Computed values

Task: estimate the DFT (LDA) result for gold.
Answer: elastic constant C44 54.50 GPa
When Au (Fm-3m) is measured, the C44 is 42.4 GPa (cubic, 298 K).

Task: estimate the SevenNet-0 (machine-learned potential) result for V2CdBa3O9 (space group P-3m1).
Answer: elastic constant C44 42.50 GPa, Poisson's ratio (Hill average) 0.324, longitudinal speed of sound in a polycrystal 5.363 km/s, transverse speed of sound in a polycrystal 2.738 km/s and elastic Debye temperature 379.0 K

Task: estimate the PET-OMAD-S (machine-learned potential) result for MgCd2S2Se (space group P3m1).
Answer: elastic constant C44 13.76 GPa, Poisson's ratio (Hill average) 0.367, longitudinal speed of sound in a polycrystal 4.203 km/s, transverse speed of sound in a polycrystal 1.927 km/s and elastic Debye temperature 220.8 K

Q: What does Stillinger-Weber (force field) give for CdZn5S6 (space group P3m1)?
A: The elastic constant C44 is 23.98 GPa.